Compound, Space group, Method, Result, expt.
orthorhombic Sr2Ag3, Cmcm, r2SCAN, enthalpy of formation -0.27 eV per atom, -
tetragonal TlTe, I4/mcm, r2SCAN+rVV10, nearest-neighbour Te–Te distance 3.01 angstrom; closest Tl–Te contact distance 3.44 angstrom, -
tetragonal Hf2InAl, P4/mmm, r2SCAN, partial DOS of Hf 5d states at EF per eV and Hf atom 0.91; partial DOS of In 5s states at EF per eV and In atom 0.009; partial DOS of In 5p states at EF per eV and In atom 0.18; partial DOS of Al 3p states at EF per eV and Al atom 0.22, -
orthorhombic Sc2Al3, Fdd2, r2SCAN, bulk modulus K 83 GPa, -
Sr7Mn4O13, P21/c, r2SCAN+U shifted to the HSE06 gap, direct-transition absorption onset at α = 1 × 10⁴ cm⁻¹ 3.66 eV; calculated absorption onset energy minus bandgap 0.02 eV; direct-transition absorption onset at α = 10 × 10⁴ cm⁻¹ 4.47 eV; direct-transition absorption coefficient α(589 nm) 0.00 per μm; limiting efficiency of a 0.5-micrometre-thick solar cell based on the direct absorption spectrum 0.6 %, -
triclinic Cr4OF11, P1, r2SCAN+U, average Bader volume per Cr atom 7.4 Å³; average Bader volume per O atom 13.2 Å³; average Bader volume per F atom 12.8 Å³, -
hexagonal Ti2FeGa3, P6_3/mmc, r2SCAN, electric field gradient Vzz at Ga -7.28 ×10²¹ V/m²; electric field gradient asymmetry η at the gallium nucleus 0.17; magnitude of CQ(Ga) 30.1 MHz; maximum gallium nuclear quadrupole resonance (NQR) frequency 15.1 MHz, -
orthorhombic LiY2Ti2O5S2, Immm, HSE06, largest sphere-integrated Ti moment magnitude 0.33 Bohr magnetons, -
orthorhombic Ba2CaCrN4, Pmmn, r2SCAN, electric field gradient Vzz at Ba 14.8 ×10²¹ V/m²; electric field gradient asymmetry η at the barium nucleus 0.32; magnitude of CQ(Ba) 84.2 MHz; maximum barium nuclear quadrupole resonance (NQR) frequency 42.8 MHz; electric field gradient Vzz at Ca -4.09 ×10²¹ V/m²; electric field gradient asymmetry η at the calcium nucleus 0.05, -
tetragonal HfNbIr2, P4/mmm, r2SCAN, bare Drude plasma energy 6.29 eV; minimum Drude plasma frequency over polarization directions 6.14 eV; lowest plasmon excitation energy 23.37 eV; solar absorptance of an opaque sample 40 %; visible transmittance T_vis at a film thickness of 10 nm 17 %; width of the energy range where the principal components of Re ε differ in sign 0.00 eV, -
monoclinic (O2)SnF5, C2, r2SCAN+rVV10, modulus of rigidity 15.3 GPa; modulus of elasticity in tension 38.9 GPa; Poisson coefficient 0.27; crystal density 3.77 g cm⁻³; bulk modulus under hydrostatic loading 22.6 GPa; universal anisotropy 5.9, -
orthorhombic Sr2Fe2O5, Pbcm, r2SCAN+U, enthalpy of formation -2.42 eV per atom, Sr2Fe2O5 (Ima2): formation enthalpy = -509.6 kcal/mol (298 K)